Task: estimate the r²SCAN+rVV10 result for the band of the O-H stretch of hydrogen-bonded OH bonded to Si (5 modes per cell) on α-quartz SiO2(10-10) with 7.6 vicinal silanols per nm² (1.3 nm² supercell).
Answer: mean length of the stretching bonds 0.981 Å, Cartesian force constant between the bond's two atoms (along the bond) 40.4 eV/Å² and hydrogen-bond length from H to O 1.74 Å

Q: What does r²SCAN+rVV10 give for the band of the Si-H stretch of SiH bonded to three Si (one mode per cell) at the reacting site after the step H2O(g) → OH* + H* (at the two atoms of one dimer (bare Si and bare Si)) on bare Si(001)-2×1 (2.4 nm² supercell) (remark: the product may have lower forms)?
A: The mean length of the stretching bonds is 1.492 Å and the Cartesian force constant between the bond's two atoms (along the bond) is 16.2 eV/Å².

Task: estimate the DFT (PBEsol) result for the band of the La-F stretch of F bonded to three La (one mode per cell) on fluorinated hexagonal La2O3(0001), with 15.0 F per nm² (1.2 nm² supercell) (remark: one of several forms of this termination).
Answer: mean length of the stretching bonds 2.411 Å

Task: estimate the DFT (PBEsol) result for the band of the O-H stretch of weakly hydrogen-bonded OH bonded to two Hf (2 modes per cell) at the reacting site after the step O-H* + HfCl4 → O-HfCl3* + HCl on hydroxylated monoclinic HfO2(001), with 7.6 bridging OH per nm² (1.1 nm² cell) (remark: the product may have lower forms).
Answer: mean length of the stretching bonds 0.977 Å

Task: estimate the r²SCAN+rVV10 result for the band of the N-C stretch of CH3 bonded to N (mixed with the skeletal bend at N bonded to two C and Hf; the highest in wavenumber of 3 such; one mode per cell) at the reacting site after the step N-H* + Hf(NEtMe)4 → N-Hf(NEtMe)3* + HNEtMe on β-Si3N4(0001) surface terminated with 6.0 NH2 and 6.0 NH per nm² (1.5 nm² supercell) (remark: the product may have lower forms).
Answer: mean length of the stretching bonds 1.451 Å, Cartesian force constant between the bond's two atoms (along the bond) 19.5 eV/Å² and share of the named motion in the band 21 %

Task: estimate the DFT (PBEsol) result for the band of the Si-H stretch of SiH bonded to three C (12 modes per cell) on 4H-SiC(0001) with 1 ML of H atop the surface Si atoms (1.0 nm² supercell).
Answer: mean length of the stretching bonds 1.505 Å

Task: estimate the DFT (PBEsol) result for the band of the symmetric P-H stretch of PH2 bonded to Ge (one mode per cell) at the reacting site after the step PH3(g) → PH2* + H* (at two bonded surface atoms (bare Ge and bare Ge)) on otherwise H-saturated Ge(110) surface (1.4 nm² supercell) (remark: the product may have lower forms).
Answer: mean length of the stretching bonds 1.438 Å